Simulation summary

Calculations on BaMg2V2O8 (I41/acd) with DFT-r2SCAN yield a phonon MFP at 50% of cumulative κL at 300 K from the Boltzmann transport equation with r2SCAN of 17.9 nm and a four-phonon (4ph) share of scattering among the phonons responsible for heat transport at 300 K from the Peierls–Boltzmann equation in r2SCAN of 9 %.

Calculations on sodium zinc oxide (Na2Zn2O3) (C2/m) (temperature: 300) with DFT-r2SCAN yield a phonon MFP at 50% of cumulative κL at 300 K from the Boltzmann transport equation with r2SCAN of 17.4 nm.

With DFT-r2SCAN, we obtain for Nd2Si2O7 (P21/c) a phonon MFP at 50% of cumulative κL at 300 K from the Boltzmann transport equation with r2SCAN of 27.2 nm and a four-phonon (4ph) share of scattering among the phonons responsible for heat transport at 300 K from the Peierls–Boltzmann equation in r2SCAN of 6 %.

With DFT-r2SCAN, we obtain for 2H-CuAlO2 (P63/mmc) (temperature: 300) a phonon MFP at 50% of cumulative κL at 300 K from the Boltzmann transport equation with r2SCAN of 79.5 nm.

With DFT-r2SCAN, we obtain for CaMgPt2O6 (C2/m) (temperature: 300) a phonon MFP at 50% of cumulative κL at 300 K from the Boltzmann transport equation with r2SCAN of 69.0 nm.

With DFT-r2SCAN, we obtain for FePSe (P21/c) (temperature: 300) a phonon MFP at 50% of cumulative κL at 300 K from the Boltzmann transport equation with r2SCAN of 86.9 nm.

Calculations on cesium potassium gold oxide (CsK2AuO2) (Pnnm) (temperature: 300) with DFT-r2SCAN yield a phonon MFP at 50% of cumulative κL at 300 K from the Boltzmann transport equation with r2SCAN of 3.4 nm.

With r2SCAN+rVV10, we obtain for 1T-ZrS2 (P-3m1) a phonon MFP at 50% of cumulative κL at 300 K from the Boltzmann transport equation with r2SCAN of 78.7 nm, a direction-averaged phonon thermal conductivity of the isotopically pure crystal at 300 K from the Boltzmann transport equation with r2SCAN of 12.44 W/mK, a four-phonon (4ph) share of scattering among the phonons responsible for heat transport at 300 K from the Peierls–Boltzmann equation in r2SCAN of 7 % and a largest principal value of the lattice thermal conductivity tensor at 300 K from r²SCAN with van der Waals interactions of 16.7 W/mK.